Simulation summary

NV⁻ in 3C-SiC (cap: Sn+Sn, side: C) at strain ε = (+0.5, +1, −2)% by our DFT code (PBE, 216 sites) => D_ZFS 649.7 MHz, transverse zero-field splitting E 279 MHz, ¹³C Fermi contact term at C1 50.9 MHz
NV⁻ + 3 Si(cap) in a diamond host with lattice strain (+0.3%, +0.3%, 0%) by VASP (HSE06) => D_ZFS 2878 MHz, transverse zero-field splitting E 1.16 MHz, ¹³C Fermi contact term at C1 101 MHz, electron–nuclear dipolar coupling b for the ¹³C nucleus at C1 28.2 MHz
NV⁻ in 3C-SiC with cap Ge and side C at (−2, −2, 0)% strain by VASP (PBE) => D_ZFS 1699 MHz, transverse zero-field splitting E 562 MHz, ¹³C Fermi contact term at C1 45.9 MHz, electron–nuclear dipolar coupling b for the ¹³C nucleus at C1 29.7 MHz